The reaction SiMe2(nBu)(NMe2) → SiC8H21N(H)* (in which the surface's O-H bond parts, with what it took from the surface in brackets; SiMe2(nBu)(NMe2) = butyl(dimethylamino)dimethylsilane) on a-SiO₂ (4.1 OH/nm²) (A = 1.45 nm² per cell) was studied in r2SCAN+rVV10 (remark: one patch of a glass that a learned potential made; the saddle may be that of another motion; the slab has a lower form), where its Bader net atomic charge of the reacting O at the saddle point equals -1.49 e, its Bader net atomic charge of the reacting H at the saddle point equals 0.66 e and its Bader net atomic charge of the reacting N at the saddle point equals -1.52 e.